First-principles data

1. Ga2In3F9 in No. 167: r2SCAN meta-GGA electron occupation of the 4p subshell per gallium atom 0.6, mean energy of the filled gallium 4p states measured from the valence band edge -5.29 eV, electron occupation of the 2p subshell per fluorine atom 5.6, mean energy of the filled fluorine 2p states measured from the valence band edge -4.02 eV
2. Eu4Bi3 in I-43d: r²SCAN+rVV10 mean Bader basin volume V_Bader of Eu 23.0 Å^3, mean Bader basin volume V_Bader of Bi 48.0 Å^3